First-principles data

1. NdGa3(BO3)4 (R32): r2SCAN B–O nearest-neighbor distance 1.36 angstrom, Ga–O nearest-neighbor distance 1.92 angstrom, Nd–O nearest-neighbor distance 2.39 angstrom
2. ordered Ba0.2Sr0.8S (Immm, no. 71), T/K = 300: r2SCAN+rVV10 median MFP of heat-carrying phonons 52 nm, v_median of heat-carrying phonons 2.4 km s⁻¹, median phonon lifetime (heat-carrying modes) 18 ps
3. TlSrVO4 (P212121, no. 19): r2SCAN highest polar LO phonon frequency 893 1/cm
4. CuZnW2O8 (P1, no. 1): r2SCAN upper bound on the polarization switching barrier 256 meV per atom, polar double-well depth (upper bound) 98.9 meV per atom, ideal polarisation reversal field (upper limit) 147 MV/cm, nonpolar reference energy per atom above the polar state 98.9 meV per atom
5. thallium(I) tetrachloroaluminate (Pnma, no. 62), holes in the valence band: HSE06 with spin–orbit coupling thermoelectric power (TEP) at 900 K with doping of 1e+18 per cubic centimetre 751 uV/K, thermoelectric power (TEP) at 900 K with doping of 1e+19 per cubic centimetre 552 uV/K, thermoelectric power (TEP) at 900 K with doping of 1e+20 per cubic centimetre 354 uV/K, thermoelectric power (TEP) at 900 K with doping of 1e+21 per cubic centimetre 158 uV/K
6. CrGeWO6 (P42nm, no. 102): r2SCAN+U Cr-projected mean phonon frequency 323 1/cm, Ge-projected mean phonon frequency 274 1/cm, W-projected mean phonon frequency 190 1/cm, O-projected mean phonon frequency 506 1/cm
7. Sc3InS6 (R3, no. 146): r2SCAN theoretical band gap of the nonpolar reference structure 1.51 eV
8. K2Sb4O11 (C2/m, no. 12), T/K = 300: r2SCAN κ_L along a 0.77 W/(m·K), lattice thermal conductivity κ_l in the b direction 1.1 W/(m·K), lattice thermal conductivity along [001] 1.0 W/(m·K)
9. Cu2HfTe2Se (C2/m), at 600 K: r2SCAN frequency at 50% cumulative lattice thermal conductivity 27 1/cm, frequency at 90% cumulative lattice thermal conductivity 61 1/cm
10. KSmHP3O10 (P-1, no. 2): r2SCAN r.m.s. amplitude of vibration of hydrogen parallel to the a axis at 298 K 0.171 angstrom, rms displacement of H along the b axis at 298 K 0.182 angstrom, square root of the c-axis mean-square displacement (MSD) of H at 298 K 0.121 angstrom, r.m.s. amplitude of vibration of phosphorus parallel to the a axis at 298 K 0.081 angstrom, rms displacement of P along the b axis at 298 K 0.086 angstrom, square root of the c-axis mean-square displacement (MSD) of P at 298 K 0.082 angstrom
11. CaMg2S3 (P-3m1), at 600 K: r2SCAN intragrain lattice thermal conductivity along a for a grain size of 100 nm 3.4 W/(m·K), intragranular κ_lat along the b axis (grain size 100 nm) 3.4 W/(m·K), lattice thermal conductivity along the c axis within a single 100 nm grain 3.3 W/(m·K)
12. Cd2SnSiAs4 (I-4, no. 82): r2SCAN with spin–orbit coupling (remark: The undoped crystal's own electrons and holes change the coefficient by 10 μV/K or more up to 10¹⁸ per cm³ at 600 K and up to 10¹⁹ at 900 K, and the second set's often at heavier doping and lower temperature too. Those values hang on the gap, and on giving electrons and holes the same relaxation time. r2SCAN usually makes a gap too narrow. HSE06 gives these bands a gap of 0.89 eV) electrical conductivity per relaxation time σ/τ of the undoped material at 300 K 3.3e-05 ×10¹⁸ per Ω m s, electrical conductivity per relaxation time σ/τ of the undoped material at 600 K 0.019 ×10¹⁸ per Ω m s, electrical conductivity per relaxation time σ/τ of the undoped material at 900 K 0.20 ×10¹⁸ per Ω m s
13. Ti2CN (R-3m, no. 166): r2SCAN relative increase in electrical resistivity with temperature at 300 K 0.50 % per K, ρ(77 K) 0.59 μΩ cm, electrical resistivity ρ at 300 K of a 8 nm wire oriented along the most favourable of the three axes 24 μΩ cm, current-weighted carrier mean free path ℓ (300 K) 7.0 nm, τ_Drude (300 K) 9.4 fs, electronic contribution to the thermal conductivity at 300 K (Wiedemann–Franz law) 56 W/(m·K)
14. MgSbF5 (P21/c, no. 14): r2SCAN F_vib(50 K) 49 meV per atom, F_vib(100 K) 47 meV per atom, F_vib(200 K) 34 meV per atom, F_vib(298 K) 12 meV per atom, F_vib(600 K) -94 meV per atom, F_vib(1000 K) -292 meV per atom
15. magnesium metagermanate (P21/m, no. 11), holes in the valence band: r2SCAN with spin–orbit coupling thermoelectric power (TEP) at 900 K with doping of 1e+18 per cubic centimetre 886 uV/K, thermoelectric power (TEP) at 900 K with doping of 1e+19 per cubic centimetre 688 uV/K, thermoelectric power (TEP) at 900 K with doping of 1e+20 per cubic centimetre 490 uV/K, thermoelectric power (TEP) at 900 K with doping of 1e+21 per cubic centimetre 292 uV/K
16. FeCrO4F (C2/c, no. 15): r2SCAN+U and HSE06 highest polar LO phonon frequency 1036 1/cm